Simulation summary

Ba2 Cu1 N2 [I4/mmm, no. 139] | hybrid DFT (HSE06) | computed gap of one spin: 1.61 eV
Au1 Ir1 Zr2 [Amm2, no. 38] | DFT (r2SCAN) | elastic constant (C11): 259 GPa | elastic constant (C12): 172 GPa | elastic constant (C13): 136 GPa | elastic constant (C22): 179 GPa | elastic constant (C23): 108 GPa | elastic constant (C33): 278 GPa
Cs1 F5 Rb1 Sb1 [Cmcm, no. 63] | DFT (r2SCAN) | quadrupole coupling size (Rb): 4.84 MHz | highest NQR line (Rb): 2.46 MHz | field gradient Vzz (Sb): -31.5 ×10²¹ V/m² | field gradient's asymmetry (Sb): 0.06 | quadrupole coupling size (Sb): 413 MHz | highest NQR line (Sb): 124 MHz
As1 Cr1 O4 [I4₁md, no. 109] | r2SCAN+U | bulk modulus: 223 GPa
La4 Sc1 Te5 [R3̄m, no. 166] | r2SCAN+rVV10 | shear modulus: 25.4 GPa | Young's modulus: 66.9 GPa | Poisson ratio: 0.32 | density: 6.45 g/cm³ | hydrostatic bulk modulus: 61.9 GPa | universal anisotropy index: 5.5
Mo1 O4 Tm1 [C2/c, no. 15] | r2SCAN+U | net moment without 4f moments: 0.00 μB per formula unit
D022 VPt₃ | DFT (r2SCAN) | resistivity times mean free path along worst axis: 13.6 ×10⁻¹⁶ Ω m²
Ba2 Cl2 Se1 [P3̄m1, no. 164] | r2SCAN+rVV10 | mean Bader charge (Ba): 1.54 e | mean Bader charge (Se): -1.44 e | mean Bader charge (Cl): -0.82 e
K2 S5 [P2₁2₁2₁, no. 19] | r2SCAN+rVV10 | mean Bader basin volume (K): 20.8 Å³ | mean Bader basin volume (S): 27.2 Å³
Ca3 In2 Zn9 [Immm, no. 71] | DFT (r2SCAN) | interband ε2 (0.5 eV): 83 | interband ε2 (0.75 eV): 62 | interband ε2 (1 eV): 48 | interband ε2 (1.25 eV): 36 | interband ε2 (1.5 eV): 30 | interband ε2 (2 eV): 21
Cu1 Ge2 Mg3 Sc3 [P6̄2m, no. 189] | DFT (r2SCAN) | colour CIELAB (L*): 80 | colour CIELAB (a*): -1 | colour CIELAB (b*): 2 | colour CIELAB (C*): 2
Fe3 Zn22 [C2/m, no. 12] | DFT (r2SCAN) | magnetisation: 0.18 T | spin polarisation at Fermi level: -34 %